Simulation summary

* Cs2Rb2NCl in Pm: GGA-PBEsol atomic volume 36.6 Å³/atom
* Co5Cu in P-3m1: GGA-PBE atomic volume 11.1 Å³/atom
* Al4P2AsSb in Pmm2: GFN1-xTB (tight binding) (remark: without LO-TO splitting) ω_max(Γ) 409 cm-1
* BaAuInAs2 in P3m1: GGA-PBEsol (remark: doubtful) elastic modulus C44 6.68 GPa, ν_VRH 0.354, vL (polycrystal) 3.204 km/s, S-wave velocity of the polycrystalline material 1.522 km/s, Debye temperature from elastic wave velocities 169.8 K
* In3ClBr2 in P-6m2: PET-OMat-S (machine-learned potential) elastic modulus C44 6.81 GPa
* Hg5SeTe4 in Imm2: r²SCAN calculated bandgap 0.00 eV
* Pb2BiTaO6 in Fm-3m: PW91 harmonic mean of the directional hole effective masses 0.335 m₀
* CrTaS4, 2D sheet: GGA-PBEsol (remark: not the ground state) calculated bandgap 0.00 eV
* Ti2NbVN4 in Pmmm, (001) plane strained biaxially by -1%: GFN1-xTB (tight binding) atomic volume 8.2 Å³/atom
* Fe2Co5 in I4/mmm, -1.5% biaxial strain in the (001) plane: EAM (force field) strain energy Es 1.557 meV atom⁻¹, mean in-plane stress (negative in compression) -1.786 GPa
* TiCoNiSi6 in Imm2: r²SCAN density of states within about 0.2 eV of the Fermi energy 0.454 states/eV per atom
* Na3LiCl3I in R3m, +2% equibiaxial strain in (0001), other strain components zero: GGA-PBEsol average nearest-neighbour interatomic distance 2.844 angstrom, shortest center-to-vertex distance in the I coordination polyhedron 3.129 angstrom, maximum distance from I to its first-shell neighbors 3.129 angstrom